Calculated properties

monoclinic zirconia, C at the O position complexed with Si at the Zr position (CO–SiZr), charge -1, spin 1/2, on the O site with 4 Zr at a mean 2.21 Å, about C1 symmetry, nucleus: Zr with 6 O at 2.07 to 2.31 Å and 1 C at 2.57 Å, 2.57 Å from the atom with the most spin by r²SCAN on HSE06 geometries (remark: this charge is never the stable one; the isotropic part is numerically unsure by about 3 MHz; the isotropic part lacks core polarization; in a test radical the isotropic part was over 25% off the all-electron value) -> ⁹¹Zr Fermi contact term A_iso -8.40 MHz
HZO (Pc), La at the Zr position complexed with Ta at the Hf position (LaZr–TaHf), polar orthorhombic phase, Hf and Zr in alternate (001) planes, charge +1, spin 1/2, about C1 symmetry, nucleus: Zr with 7 O at 2.02 to 2.27 Å, 2.12 Å from the atom with the most spin by PBEsol on HSE06 geometries (remark: a lower, rearranged state exists; the isotropic part is numerically unsure by about 3 MHz; the isotropic part lacks core polarization) -> ⁹¹Zr Fermi contact term A_iso 11.8 MHz